SO2Cl2 (Fdd2) was studied in rev-vdW-DF2, where its E<sub>f</sub> equals -0.80 eV per atom.